Computed values

## KGe3NbO9 (P-6c2)
r²SCAN results
formation energy: -2.14 eV/atom